Relaxed structures from a DFT study of CH3O adsorbed on Ir(111) precovered with 1.9 (MeCp) per nm²

They can include metastable forms and reference structures, such as a clean host or a free molecule. Learned potentials proposed many of the starting structures, and made any amorphous part.

A slab (C19H24Ir150O), relaxed in rev-vdW-DF2 with the first 100 atoms held:
194
Lattice="13.643 0 0 -6.8215 11.8152 0 0 0 27.5" pbc="T T F"
Ir 1.364 0.788 6
Ir 4.093 0.788 6
Ir 6.821 0.788 6
Ir 9.55 0.788 6
Ir 12.279 0.788 6
Ir 0 3.151 6
Ir 2.729 3.151 6
Ir 5.457 3.151 6
Ir 8.186 3.151 6
Ir 10.914 3.151 6
Ir -1.364 5.514 6
Ir 1.364 5.514 6
Ir 4.093 5.514 6
Ir 6.822 5.514 6
Ir 9.55 5.514 6
Ir -2.729 7.877 6
Ir 0 7.877 6
Ir 2.729 7.877 6
Ir 5.457 7.877 6
Ir 8.186 7.877 6
Ir -4.093 10.24 6
Ir -1.364 10.24 6
Ir 1.364 10.24 6
Ir 4.093 10.24 6
Ir 6.822 10.24 6
Ir 0 0 8.228
Ir 2.729 0 8.228
Ir 5.457 0 8.228
Ir 8.186 0 8.228
Ir 10.914 0 8.228
Ir -1.364 2.363 8.228
Ir 1.364 2.363 8.228
Ir 4.093 2.363 8.228
Ir 6.822 2.363 8.228
Ir 9.55 2.363 8.228
Ir -2.729 4.726 8.228
Ir 0 4.726 8.228
Ir 2.729 4.726 8.228
Ir 5.457 4.726 8.228
Ir 8.186 4.726 8.228
Ir -4.093 7.089 8.228
Ir -1.364 7.089 8.228
Ir 1.364 7.089 8.228
Ir 4.093 7.089 8.228
Ir 6.821 7.089 8.228
Ir -5.457 9.452 8.228
Ir -2.729 9.452 8.228
Ir 0 9.452 8.228
Ir 2.729 9.452 8.228
Ir 5.457 9.452 8.228
Ir 0 1.575 10.456
Ir 2.729 1.575 10.456
Ir 5.457 1.575 10.456
Ir 8.186 1.575 10.456
Ir 10.914 1.575 10.456
Ir -1.364 3.938 10.456
Ir 1.364 3.938 10.456
Ir 4.093 3.938 10.456
Ir 6.822 3.938 10.456
Ir 9.55 3.938 10.456
Ir -2.729 6.301 10.456
Ir 0 6.301 10.456
Ir 2.729 6.301 10.456
Ir 5.457 6.301 10.456
Ir 8.186 6.301 10.456
Ir -4.093 8.665 10.456
Ir -1.364 8.665 10.456
Ir 1.364 8.665 10.456
Ir 4.093 8.665 10.456
Ir 6.821 8.665 10.456
Ir -5.457 11.027 10.456
Ir -2.729 11.027 10.456
Ir 0 11.027 10.456
Ir 2.729 11.027 10.456
Ir 5.457 11.027 10.456
Ir 1.364 0.788 12.684
Ir 4.093 0.788 12.684
Ir 6.821 0.788 12.684
Ir 9.55 0.788 12.684
Ir 12.279 0.788 12.684
Ir 0 3.151 12.684
Ir 2.729 3.151 12.684
Ir 5.457 3.151 12.684
Ir 8.186 3.151 12.684
Ir 10.914 3.151 12.684
Ir -1.364 5.514 12.684
Ir 1.364 5.514 12.684
Ir 4.093 5.514 12.684
Ir 6.822 5.514 12.684
Ir 9.55 5.514 12.684
Ir -2.729 7.877 12.684
Ir 0 7.877 12.684
Ir 2.729 7.877 12.684
Ir 5.457 7.877 12.684
Ir 8.186 7.877 12.684
Ir -4.093 10.24 12.684
Ir -1.364 10.24 12.684
Ir 1.364 10.24 12.684
Ir 4.093 10.24 12.684
Ir 6.822 10.24 12.684
Ir -0.004 0.008 14.897
Ir 5.454 0 14.908
Ir 10.908 0.015 14.91
Ir 1.356 2.361 14.904
Ir 4.101 2.36 14.907
Ir 6.801 2.354 14.916
Ir 9.56 2.352 14.906
Ir 12.273 2.363 14.911
Ir -2.717 4.715 14.9
Ir -0.012 4.722 14.906
Ir 2.726 4.738 14.905
Ir 5.451 4.738 14.898
Ir 8.185 4.721 14.887
Ir -4.094 7.101 14.914
Ir -1.362 7.092 14.891
Ir 1.379 7.075 14.916
Ir 4.091 7.086 14.914
Ir 6.807 7.08 14.907
Ir -5.443 9.445 14.918
Ir 2.734 9.446 14.904
Ir -2.745 9.456 14.937
Ir -0.003 9.463 14.899
Ir 5.449 9.451 14.896
Ir -4.082 11.807 14.9
Ir 1.357 11.813 14.9
Ir 2.702 1.591 17.042
Ir 4.086 3.927 17.04
Ir 9.522 3.962 17.041
Ir 6.827 8.683 17.047
Ir 8.194 1.583 17.053
Ir 1.372 3.945 17.051
Ir 6.842 3.948 17.064
Ir -2.718 6.307 17.066
Ir -0.017 6.316 17.075
Ir 8.183 6.276 17.068
Ir -1.353 8.625 17.054
Ir 1.336 8.678 17.056
Ir -5.479 11.033 17.056
Ir 2.718 11.021 17.068
Ir 5.462 11.006 17.055
Ir 0.023 1.56 17.164
Ir -4.109 8.65 17.19
Ir 4.098 8.694 17.162
Ir -2.74 11.026 17.224
Ir 0.029 11.018 17.156
Ir 5.461 1.608 17.274
Ir 10.89 1.556 17.269
Ir -1.362 3.967 17.27
Ir 2.703 6.304 17.28
Ir 5.485 6.299 17.266
C -0.491 1.851 19.217
C 4.121 8.112 19.218
O -4.186 8.726 19.196
C -1.855 10.724 19.229
C -0.478 11.316 19.209
C 6.102 0.985 19.262
C 4.688 1.253 19.304
C 11.755 1.292 19.259
C 10.793 2.36 19.305
C -0.698 3.34 19.262
C -2.102 3.648 19.306
C 3.365 5.82 19.313
C 4.855 5.813 19.306
C 2.931 7.191 19.268
C 5.3 7.179 19.256
C -2.846 11.76 19.285
H 8.632 6.848 19.613
H -2.044 9.712 19.595
H 11.572 0.3 19.675
H 6.854 1.652 19.691
H 4.243 2.144 19.75
H 9.799 2.277 19.746
H 0.073 3.993 19.677
H -2.521 4.553 19.747
H 5.43 4.994 19.741
H 1.981 7.534 19.685
H 6.255 7.518 19.667
H -3.837 11.622 19.716
H 2.791 5.006 19.759
H -3.235 6.954 19.752
C -4.176 7.53 19.916
H 0.602 0.189 20.077
H 1.484 1.738 20.095
H 0.649 9.682 20.078
H 5.092 9.82 20.113
H 3.314 9.934 20.077
H 1.492 11.25 20.099
C 0.492 1.275 20.217
C 4.159 9.247 20.223
C 0.511 10.765 20.216
H -4.276 7.768 20.992
H 0.152 10.944 21.247
H 0.145 1.461 21.252
H 4.115 8.851 21.256

A slab (C19H24Ir150O), relaxed in rev-vdW-DF2 with the first 100 atoms held:
194
Lattice="13.643 0 0 -6.8215 11.8152 0 0 0 27.5" pbc="T T F"
Ir 1.364 0.788 6
Ir 4.093 0.788 6
Ir 6.821 0.788 6
Ir 9.55 0.788 6
Ir 12.279 0.788 6
Ir 0 3.151 6
Ir 2.729 3.151 6
Ir 5.457 3.151 6
Ir 8.186 3.151 6
Ir 10.914 3.151 6
Ir -1.364 5.514 6
Ir 1.364 5.514 6
Ir 4.093 5.514 6
Ir 6.822 5.514 6
Ir 9.55 5.514 6
Ir -2.729 7.877 6
Ir 0 7.877 6
Ir 2.729 7.877 6
Ir 5.457 7.877 6
Ir 8.186 7.877 6
Ir -4.093 10.24 6
Ir -1.364 10.24 6
Ir 1.364 10.24 6
Ir 4.093 10.24 6
Ir 6.822 10.24 6
Ir 0 0 8.228
Ir 2.729 0 8.228
Ir 5.457 0 8.228
Ir 8.186 0 8.228
Ir 10.914 0 8.228
Ir -1.364 2.363 8.228
Ir 1.364 2.363 8.228
Ir 4.093 2.363 8.228
Ir 6.822 2.363 8.228
Ir 9.55 2.363 8.228
Ir -2.729 4.726 8.228
Ir 0 4.726 8.228
Ir 2.729 4.726 8.228
Ir 5.457 4.726 8.228
Ir 8.186 4.726 8.228
Ir -4.093 7.089 8.228
Ir -1.364 7.089 8.228
Ir 1.364 7.089 8.228
Ir 4.093 7.089 8.228
Ir 6.821 7.089 8.228
Ir -5.457 9.452 8.228
Ir -2.729 9.452 8.228
Ir 0 9.452 8.228
Ir 2.729 9.452 8.228
Ir 5.457 9.452 8.228
Ir 0 1.575 10.456
Ir 2.729 1.575 10.456
Ir 5.457 1.575 10.456
Ir 8.186 1.575 10.456
Ir 10.914 1.575 10.456
Ir -1.364 3.938 10.456
Ir 1.364 3.938 10.456
Ir 4.093 3.938 10.456
Ir 6.822 3.938 10.456
Ir 9.55 3.938 10.456
Ir -2.729 6.301 10.456
Ir 0 6.301 10.456
Ir 2.729 6.301 10.456
Ir 5.457 6.301 10.456
Ir 8.186 6.301 10.456
Ir -4.093 8.665 10.456
Ir -1.364 8.665 10.456
Ir 1.364 8.665 10.456
Ir 4.093 8.665 10.456
Ir 6.821 8.665 10.456
Ir -5.457 11.027 10.456
Ir -2.729 11.027 10.456
Ir 0 11.027 10.456
Ir 2.729 11.027 10.456
Ir 5.457 11.027 10.456
Ir 1.364 0.788 12.684
Ir 4.093 0.788 12.684
Ir 6.821 0.788 12.684
Ir 9.55 0.788 12.684
Ir 12.279 0.788 12.684
Ir 0 3.151 12.684
Ir 2.729 3.151 12.684
Ir 5.457 3.151 12.684
Ir 8.186 3.151 12.684
Ir 10.914 3.151 12.684
Ir -1.364 5.514 12.684
Ir 1.364 5.514 12.684
Ir 4.093 5.514 12.684
Ir 6.822 5.514 12.684
Ir 9.55 5.514 12.684
Ir -2.729 7.877 12.684
Ir 0 7.877 12.684
Ir 2.729 7.877 12.684
Ir 5.457 7.877 12.684
Ir 8.186 7.877 12.684
Ir -4.093 10.24 12.684
Ir -1.364 10.24 12.684
Ir 1.364 10.24 12.684
Ir 4.093 10.24 12.684
Ir 6.822 10.24 12.684
Ir 5.454 -0.001 14.907
Ir -1.366 2.375 14.906
Ir 1.362 2.368 14.903
Ir 4.104 2.352 14.9
Ir 6.806 2.356 14.905
Ir 9.552 2.359 14.89
Ir -2.714 4.718 14.902
Ir -0.004 4.73 14.909
Ir 2.717 4.72 14.901
Ir 5.453 4.726 14.887
Ir 8.189 4.728 14.89
Ir -4.094 7.107 14.915
Ir -1.353 7.086 14.91
Ir 1.351 7.085 14.909
Ir 4.084 7.101 14.91
Ir 6.819 7.102 14.897
Ir -5.45 9.445 14.932
Ir 2.742 9.447 14.905
Ir -2.748 9.459 14.945
Ir -0.004 9.458 14.895
Ir 5.451 9.457 14.91
Ir -4.082 11.806 14.905
Ir 1.356 11.81 14.902
Ir 4.11 11.806 14.906
Ir 6.803 11.809 14.915
Ir 2.708 1.59 17.041
Ir -2.754 6.301 17.039
Ir -5.454 11.056 17.044
Ir 2.708 11.051 17.046
Ir -0.001 1.563 17.055
Ir 8.217 1.599 17.052
Ir 10.891 1.586 17.07
Ir 9.532 3.933 17.069
Ir 4.1 3.952 17.06
Ir 6.825 3.962 17.076
Ir 2.743 6.296 17.053
Ir 5.454 6.262 17.052
Ir 8.172 6.277 17.069
Ir -1.346 8.647 17.051
Ir 1.347 8.672 17.062
Ir 6.811 8.65 17.13
Ir 0.031 11.014 17.144
Ir 1.39 3.919 17.157
Ir -4.107 8.645 17.2
Ir -2.739 11.039 17.246
Ir 5.477 1.613 17.257
Ir -1.39 3.924 17.276
Ir 0.007 6.326 17.276
Ir 4.066 8.64 17.251
Ir 5.463 11.049 17.308
C 6.186 0.973 19.246
C 0.895 4.198 19.212
O -4.131 8.714 19.214
C 6.291 8.916 19.183
C -1.858 10.76 19.238
C -0.456 11.297 19.2
C 4.022 0.028 19.296
C 4.789 1.304 19.303
C -0.505 3.649 19.261
C -1.46 4.722 19.314
C 0.699 5.687 19.259
C -0.702 6.006 19.316
C 4.922 8.328 19.254
C 3.946 9.381 19.298
C 6.093 10.399 19.325
C 4.678 10.678 19.321
H 6.976 1.617 19.641
H 4.75 7.319 19.636
H -2.09 9.764 19.625
H -0.697 2.659 19.68
H 1.481 6.333 19.668
H -3.323 6.862 19.742
H 8.548 6.903 19.65
H 2.95 9.277 19.729
H 4.393 2.213 19.753
H -2.453 4.637 19.759
H -1.104 6.912 19.771
H 7.073 8.472 19.808
H -5.52 10.914 19.776
H 4.244 11.569 19.78
H -3.785 11.766 19.751
C -4.201 7.514 19.929
H 0.149 0.457 19.99
H 1.973 2.528 20.071
H 2.877 4.064 20.075
H 0.611 9.619 20.055
H 1.515 11.157 20.083
C 7.106 11.188 20.1
C 1.88 3.616 20.208
C 0.518 10.707 20.201
H -4.25 7.753 21.009
H 1.543 3.81 21.244
H 0.17 10.894 21.235
H 7.022 10.922 21.171

A slab (C19H24Ir150O), relaxed in rev-vdW-DF2 with the first 100 atoms held:
194
Lattice="13.643 0 0 -6.8215 11.8152 0 0 0 27.5" pbc="T T F"
Ir 1.364 0.788 6
Ir 4.093 0.788 6
Ir 6.821 0.788 6
Ir 9.55 0.788 6
Ir 12.279 0.788 6
Ir 0 3.151 6
Ir 2.729 3.151 6
Ir 5.457 3.151 6
Ir 8.186 3.151 6
Ir 10.914 3.151 6
Ir -1.364 5.514 6
Ir 1.364 5.514 6
Ir 4.093 5.514 6
Ir 6.822 5.514 6
Ir 9.55 5.514 6
Ir -2.729 7.877 6
Ir 0 7.877 6
Ir 2.729 7.877 6
Ir 5.457 7.877 6
Ir 8.186 7.877 6
Ir -4.093 10.24 6
Ir -1.364 10.24 6
Ir 1.364 10.24 6
Ir 4.093 10.24 6
Ir 6.822 10.24 6
Ir 0 0 8.228
Ir 2.729 0 8.228
Ir 5.457 0 8.228
Ir 8.186 0 8.228
Ir 10.914 0 8.228
Ir -1.364 2.363 8.228
Ir 1.364 2.363 8.228
Ir 4.093 2.363 8.228
Ir 6.822 2.363 8.228
Ir 9.55 2.363 8.228
Ir -2.729 4.726 8.228
Ir 0 4.726 8.228
Ir 2.729 4.726 8.228
Ir 5.457 4.726 8.228
Ir 8.186 4.726 8.228
Ir -4.093 7.089 8.228
Ir -1.364 7.089 8.228
Ir 1.364 7.089 8.228
Ir 4.093 7.089 8.228
Ir 6.821 7.089 8.228
Ir -5.457 9.452 8.228
Ir -2.729 9.452 8.228
Ir 0 9.452 8.228
Ir 2.729 9.452 8.228
Ir 5.457 9.452 8.228
Ir 0 1.575 10.456
Ir 2.729 1.575 10.456
Ir 5.457 1.575 10.456
Ir 8.186 1.575 10.456
Ir 10.914 1.575 10.456
Ir -1.364 3.938 10.456
Ir 1.364 3.938 10.456
Ir 4.093 3.938 10.456
Ir 6.822 3.938 10.456
Ir 9.55 3.938 10.456
Ir -2.729 6.301 10.456
Ir 0 6.301 10.456
Ir 2.729 6.301 10.456
Ir 5.457 6.301 10.456
Ir 8.186 6.301 10.456
Ir -4.093 8.665 10.456
Ir -1.364 8.665 10.456
Ir 1.364 8.665 10.456
Ir 4.093 8.665 10.456
Ir 6.821 8.665 10.456
Ir -5.457 11.027 10.456
Ir -2.729 11.027 10.456
Ir 0 11.027 10.456
Ir 2.729 11.027 10.456
Ir 5.457 11.027 10.456
Ir 1.364 0.788 12.684
Ir 4.093 0.788 12.684
Ir 6.821 0.788 12.684
Ir 9.55 0.788 12.684
Ir 12.279 0.788 12.684
Ir 0 3.151 12.684
Ir 2.729 3.151 12.684
Ir 5.457 3.151 12.684
Ir 8.186 3.151 12.684
Ir 10.914 3.151 12.684
Ir -1.364 5.514 12.684
Ir 1.364 5.514 12.684
Ir 4.093 5.514 12.684
Ir 6.822 5.514 12.684
Ir 9.55 5.514 12.684
Ir -2.729 7.877 12.684
Ir 0 7.877 12.684
Ir 2.729 7.877 12.684
Ir 5.457 7.877 12.684
Ir 8.186 7.877 12.684
Ir -4.093 10.24 12.684
Ir -1.364 10.24 12.684
Ir 1.364 10.24 12.684
Ir 4.093 10.24 12.684
Ir 6.822 10.24 12.684
Ir -0.004 0.008 14.899
Ir 5.454 0.001 14.908
Ir 10.908 0.013 14.909
Ir 1.357 2.36 14.904
Ir 4.102 2.36 14.906
Ir 6.801 2.356 14.914
Ir 9.56 2.353 14.908
Ir 12.273 2.364 14.91
Ir -2.717 4.715 14.903
Ir -0.012 4.72 14.906
Ir 2.721 4.739 14.913
Ir 5.449 4.73 14.893
Ir 8.186 4.722 14.887
Ir -4.094 7.101 14.913
Ir -1.361 7.091 14.89
Ir 1.385 7.078 14.913
Ir 4.087 7.092 14.912
Ir 6.813 7.092 14.895
Ir -5.442 9.446 14.919
Ir 2.744 9.441 14.911
Ir -2.747 9.458 14.933
Ir -0.003 9.463 14.899
Ir 5.44 9.455 14.907
Ir -4.08 11.81 14.902
Ir 1.357 11.812 14.902
Ir 2.701 1.589 17.043
Ir 4.086 3.932 17.049
Ir 9.517 3.966 17.041
Ir 1.335 8.679 17.048
Ir 6.827 8.685 17.045
Ir 8.194 1.585 17.052
Ir 1.374 3.944 17.057
Ir 6.83 3.957 17.069
Ir -2.718 6.309 17.065
Ir -0.019 6.314 17.067
Ir 5.483 6.292 17.129
Ir 8.174 6.283 17.067
Ir -1.351 8.624 17.051
Ir -5.475 11.035 17.055
Ir 2.716 11.033 17.066
Ir 5.46 11.016 17.056
Ir 0.022 1.561 17.165
Ir -4.114 8.651 17.193
Ir -2.737 11.026 17.225
Ir 0.029 11.022 17.154
Ir 5.458 1.612 17.272
Ir 10.887 1.559 17.27
Ir -1.365 3.968 17.274
Ir 2.705 6.285 17.309
Ir 4.092 8.686 17.284
C -0.493 1.842 19.216
C 5.04 6.578 19.181
O -4.177 8.737 19.197
C -1.837 10.729 19.231
C -0.464 11.334 19.208
C 6.102 1.002 19.259
C 4.686 1.256 19.302
C 11.753 1.284 19.259
C 10.79 2.352 19.306
C -0.701 3.33 19.262
C 11.538 3.64 19.308
C 3.675 5.987 19.279
C 4.822 8.055 19.269
C 3.411 8.329 19.329
C -2.837 11.757 19.287
C 2.675 7.021 19.375
H 8.587 6.889 19.631
H -2.018 9.716 19.597
H 11.571 0.288 19.672
H 6.846 1.677 19.688
H 4.235 2.145 19.745
H 9.796 2.269 19.748
H 0.073 3.977 19.68
H 3.518 4.982 19.68
H 5.591 8.722 19.664
H -3.826 11.611 19.72
H -2.523 4.544 19.753
H 5.833 6.14 19.801
H -3.274 6.94 19.752
H 0.6 7.499 19.827
H 2.987 9.224 19.788
C -4.198 7.544 19.922
H 0.604 0.182 20.076
H 1.482 1.734 20.093
H 0.65 9.712 20.107
H 1.521 11.265 20.069
C 0.492 1.269 20.216
H 1.079 5.829 20.194
C 1.425 6.872 20.2
C 0.534 10.799 20.215
H -4.279 7.791 20.998
H 1.637 7.161 21.246
H 0.194 11.013 21.246
H 0.145 1.455 21.251

A slab (C19H24Ir150O), relaxed in rev-vdW-DF2 with the first 100 atoms held:
194
Lattice="13.643 0 0 -6.8215 11.8152 0 0 0 27.5" pbc="T T F"
Ir 1.364 0.788 6
Ir 4.093 0.788 6
Ir 6.821 0.788 6
Ir 9.55 0.788 6
Ir 12.279 0.788 6
Ir 0 3.151 6
Ir 2.729 3.151 6
Ir 5.457 3.151 6
Ir 8.186 3.151 6
Ir 10.914 3.151 6
Ir -1.364 5.514 6
Ir 1.364 5.514 6
Ir 4.093 5.514 6
Ir 6.822 5.514 6
Ir 9.55 5.514 6
Ir -2.729 7.877 6
Ir 0 7.877 6
Ir 2.729 7.877 6
Ir 5.457 7.877 6
Ir 8.186 7.877 6
Ir -4.093 10.24 6
Ir -1.364 10.24 6
Ir 1.364 10.24 6
Ir 4.093 10.24 6
Ir 6.822 10.24 6
Ir 0 0 8.228
Ir 2.729 0 8.228
Ir 5.457 0 8.228
Ir 8.186 0 8.228
Ir 10.914 0 8.228
Ir -1.364 2.363 8.228
Ir 1.364 2.363 8.228
Ir 4.093 2.363 8.228
Ir 6.822 2.363 8.228
Ir 9.55 2.363 8.228
Ir -2.729 4.726 8.228
Ir 0 4.726 8.228
Ir 2.729 4.726 8.228
Ir 5.457 4.726 8.228
Ir 8.186 4.726 8.228
Ir -4.093 7.089 8.228
Ir -1.364 7.089 8.228
Ir 1.364 7.089 8.228
Ir 4.093 7.089 8.228
Ir 6.821 7.089 8.228
Ir -5.457 9.452 8.228
Ir -2.729 9.452 8.228
Ir 0 9.452 8.228
Ir 2.729 9.452 8.228
Ir 5.457 9.452 8.228
Ir 0 1.575 10.456
Ir 2.729 1.575 10.456
Ir 5.457 1.575 10.456
Ir 8.186 1.575 10.456
Ir 10.914 1.575 10.456
Ir -1.364 3.938 10.456
Ir 1.364 3.938 10.456
Ir 4.093 3.938 10.456
Ir 6.822 3.938 10.456
Ir 9.55 3.938 10.456
Ir -2.729 6.301 10.456
Ir 0 6.301 10.456
Ir 2.729 6.301 10.456
Ir 5.457 6.301 10.456
Ir 8.186 6.301 10.456
Ir -4.093 8.665 10.456
Ir -1.364 8.665 10.456
Ir 1.364 8.665 10.456
Ir 4.093 8.665 10.456
Ir 6.821 8.665 10.456
Ir -5.457 11.027 10.456
Ir -2.729 11.027 10.456
Ir 0 11.027 10.456
Ir 2.729 11.027 10.456
Ir 5.457 11.027 10.456
Ir 1.364 0.788 12.684
Ir 4.093 0.788 12.684
Ir 6.821 0.788 12.684
Ir 9.55 0.788 12.684
Ir 12.279 0.788 12.684
Ir 0 3.151 12.684
Ir 2.729 3.151 12.684
Ir 5.457 3.151 12.684
Ir 8.186 3.151 12.684
Ir 10.914 3.151 12.684
Ir -1.364 5.514 12.684
Ir 1.364 5.514 12.684
Ir 4.093 5.514 12.684
Ir 6.822 5.514 12.684
Ir 9.55 5.514 12.684
Ir -2.729 7.877 12.684
Ir 0 7.877 12.684
Ir 2.729 7.877 12.684
Ir 5.457 7.877 12.684
Ir 8.186 7.877 12.684
Ir -4.093 10.24 12.684
Ir -1.364 10.24 12.684
Ir 1.364 10.24 12.684
Ir 4.093 10.24 12.684
Ir 6.822 10.24 12.684
Ir 2.728 0.002 14.912
Ir 8.178 0.022 14.918
Ir 10.915 0.016 14.897
Ir 1.378 2.352 14.904
Ir 4.08 2.373 14.945
Ir 6.829 2.356 14.907
Ir 9.546 2.365 14.913
Ir 12.269 2.364 14.904
Ir -0.002 4.742 14.907
Ir 2.743 4.71 14.914
Ir 5.451 4.715 14.916
Ir 8.207 4.718 14.902
Ir 10.905 4.732 14.922
Ir -4.079 7.088 14.899
Ir -1.363 7.092 14.913
Ir 1.337 7.078 14.9
Ir 4.091 7.089 14.881
Ir 6.833 7.086 14.887
Ir -0.019 9.444 14.904
Ir -5.452 9.469 14.913
Ir -2.717 9.459 14.934
Ir 2.72 9.455 14.893
Ir 5.464 9.458 14.88
Ir -6.802 11.809 14.903
Ir -1.371 11.812 14.894
Ir -0.026 1.583 17.039
Ir -1.329 3.918 17.038
Ir 6.813 3.956 17.04
Ir 2.746 6.321 17.046
Ir -4.13 8.643 17.039
Ir 1.399 8.681 17.041
Ir 2.74 10.99 17.049
Ir 5.481 1.572 17.053
Ir 1.358 3.948 17.051
Ir -2.747 6.313 17.137
Ir 5.46 6.333 17.067
Ir 8.169 6.316 17.062
Ir 4.092 8.666 17.07
Ir 6.799 8.652 17.075
Ir -2.714 11.044 17.136
Ir -0.014 11.037 17.069
Ir 5.44 11.004 17.06
Ir 10.93 1.544 17.159
Ir 4.1 3.977 17.197
Ir 8.163 1.544 17.307
Ir 2.707 1.601 17.273
Ir 9.546 3.95 17.26
Ir 0.037 6.282 17.297
Ir -1.356 8.684 17.278
Ir -5.49 11.007 17.276
C 10.397 1.841 19.2
O 4.033 4.016 19.208
C -2.234 6.58 19.186
C -3.223 11.325 19.184
C 3.383 0.986 19.268
C 9.002 1.29 19.331
C 8.072 2.392 19.328
C 10.238 3.325 19.256
C 8.842 3.666 19.304
C -0.858 5.998 19.277
C -2.022 8.058 19.269
C -0.613 8.342 19.318
C -4.598 10.735 19.266
C -5.571 11.793 19.313
C 1.976 1.286 19.354
C 0.132 7.043 19.36
H 4.926 5.87 19.597
H 4.141 1.673 19.651
H 11.028 3.959 19.656
H 8.445 4.584 19.74
H -0.675 5.005 19.693
H -2.786 8.711 19.688
H -4.786 9.739 19.67
H 2.57 11.005 19.719
H 11.162 1.394 19.849
H 7.08 2.332 19.779
H 0.365 2.645 19.845
H 5.983 4.451 19.823
H -3.013 6.159 19.836
H -0.184 9.242 19.764
H -2.443 10.902 19.832
H -6.561 11.689 19.761
C 4.936 4.804 19.93
H 2.144 7.685 19.855
H 2.015 3.343 19.991
H 1.871 5.933 20.012
H 0.889 11.517 20.025
C 8.762 0.017 20.093
C 1.407 2.439 20.136
C 1.408 6.922 20.15
H 4.649 4.766 21
H 9.018 0.182 21.157
H 1.418 2.18 21.212
H 1.183 7.056 21.225
